[DFT (r2SCAN)] monoclinic Sn2CeNa3S6 (space group C2/m): mean Bader charge (Na) = 0.86 e, mean Bader charge (Ce) = 1.93 e, mean Bader charge (Sn) = 1.26 e, mean Bader charge (S) = -1.17 e
[DFT (r2SCAN)] hexagonal Ta4C2AsP (space group P-6m2): mean Bader charge (Ta) = 1.64 e, mean Bader charge (C) = -2.00 e, mean Bader charge (As) = -1.20 e, mean Bader charge (P) = -1.37 e
[r2SCAN+rVV10] BaRhSb (space group P21/c): mean Bader charge (Ba) = 1.25 e, mean Bader charge (Rh) = -0.86 e, mean Bader charge (Sb) = -0.39 e
[r2SCAN+rVV10] orthorhombic HoBaLiTe3 (space group Cmcm): mean Bader charge (Li) = 0.86 e, mean Bader charge (Ba) = 1.43 e, mean Bader charge (Ho) = 1.79 e, mean Bader charge (Te) = -1.36 e
[DFT (r2SCAN)] orthorhombic CrLa2BaN4 (space group Cmcm): mean Bader charge (Ba) = 1.38 e, mean Bader charge (La) = 1.81 e, mean Bader charge (Cr) = 1.53 e, mean Bader charge (N) = -1.63 e
[r2SCAN+rVV10] SrAu2S2 (space group I41/amd): mean Bader charge (Sr) = 1.57 e, mean Bader charge (Au) = 0.06 e, mean Bader charge (S) = -0.84 e
[DFT (r2SCAN)] Sc2ZrGa9 (space group P4/mmm): mean Bader charge (Sc) = 1.40 e, mean Bader charge (Zr) = 1.29 e, mean Bader charge (Ga) = -0.45 e
[DFT (r2SCAN)] orthorhombic Zn3Au (space group Pmmn): mean Bader charge (Au) = -0.93 e, mean Bader charge (Zn) = 0.31 e
[DFT (r2SCAN)] CaIrIn2Ga2 (space group Pmma): mean Bader charge (Ca) = 1.37 e, mean Bader charge (Ir) = -1.51 e, mean Bader charge (In) = -0.05 e, mean Bader charge (Ga) = 0.11 e
[DFT (r2SCAN)] tetragonal Fe5Si3 (space group I4/mcm): mean Bader charge (Fe) = 0.08 e, mean Bader charge (Si) = -0.13 e
[DFT (r2SCAN)] orthorhombic strontium uranate: mean Bader charge (Sr) = 1.67 e, mean Bader charge (U) = 2.99 e, mean Bader charge (O) = -1.17 e
[DFT (r2SCAN)] Fe2Sb (space group P4/nmm): mean Bader charge (Fe) = 0.16 e, mean Bader charge (Sb) = -0.32 e
[DFT (r2SCAN)] hexagonal BiAu3Ca2 (space group P6/mmm): mean Bader charge (Ca) = 1.44 e, mean Bader charge (Au) = -0.80 e, mean Bader charge (Bi) = -0.50 e
[DFT (r2SCAN)] trigonal CaEuO2H2Cl2 (space group P3m1): mean Bader charge (Ca) = 1.63 e, mean Bader charge (Eu) = 1.60 e, mean Bader charge (O) = -1.36 e, mean Bader charge (H) = 0.57 e, mean Bader charge (Cl) = -0.82 e
[DFT (r2SCAN)] tetragonal Al2PdTa (space group P4/mmm): mean Bader charge (Ta) = -0.28 e, mean Bader charge (Pd) = -1.80 e, mean Bader charge (Al) = 1.04 e
[DFT (r2SCAN)] ThFe2Si2 (space group I4/mmm): mean Bader charge (Th) = 1.75 e, mean Bader charge (Fe) = -0.12 e, mean Bader charge (Si) = -0.76 e
[r2SCAN+rVV10] monoclinic La6CP2Se3 (space group C2/m): mean Bader charge (La) = 1.64 e, mean Bader charge (C) = -2.10 e, mean Bader charge (P) = -1.80 e, mean Bader charge (Se) = -1.39 e
[DFT (r2SCAN)] orthorhombic PdMg3Ca (space group Cmmm): mean Bader charge (Ca) = 1.30 e, mean Bader charge (Mg) = 0.75 e, mean Bader charge (Pd) = -3.55 e
[r2SCAN+U] pseudobrookite ferric titanate: mean Bader charge (Fe) = 1.94 e, mean Bader charge (Ti) = 2.39 e, mean Bader charge (O) = -1.25 e
[DFT (r2SCAN)] BaPtAu3 (space group P63/mmc): mean Bader charge (Ba) = 1.42 e, mean Bader charge (Pt) = -0.23 e, mean Bader charge (Au) = -0.40 e
[r2SCAN+rVV10] elpasolite YNaCs2Br6 (space group Fm-3m): mean Bader charge (Cs) = 0.87 e, mean Bader charge (Na) = 0.87 e, mean Bader charge (Y) = 2.09 e, mean Bader charge (Br) = -0.78 e
[DFT (r2SCAN)] orthorhombic AlPt2O6 (space group Pnnm): mean Bader charge (Pt) = 1.75 e, mean Bader charge (Al) = 2.59 e, mean Bader charge (O) = -1.02 e
[DFT (r2SCAN)] orthorhombic Ir2YLaGe4 (space group Immm): mean Bader charge (La) = 1.60 e, mean Bader charge (Y) = 1.71 e, mean Bader charge (Ir) = -1.32 e, mean Bader charge (Ge) = -0.17 e
[DFT (r2SCAN)] monoclinic Y9La10S27 (space group C2/m): mean Bader charge (La) = 1.86 e, mean Bader charge (Y) = 2.01 e, mean Bader charge (S) = -1.36 e